We ran r²SCAN + SOC on p-type carriers in Pt₂CsSe₃ (space group R-3m) (remark: The undoped crystal's own electrons and holes change the coefficient by 10 μV/K or more up to 10¹⁹ per cm³ at 900 K, and the second set's often at heavier doping and lower temperature too. Those values, of which some even have their sign reversed, hang on the gap, and on giving electrons and holes the same relaxation time. r2SCAN usually makes a gap too narrow. HSE06 gives these bands a gap of 1.59 eV) and found that its thermoelectric power (TEP) at 600 K with doping of 1e+18 per cubic centimetre is 731 μV/K, its thermoelectric power (TEP) at 600 K with doping of 1e+19 per cubic centimetre is 534 μV/K, its thermoelectric power (TEP) at 600 K with doping of 1e+20 per cubic centimetre is 337 μV/K and its thermoelectric power (TEP) at 600 K with doping of 1e+21 per cubic centimetre is 153 μV/K.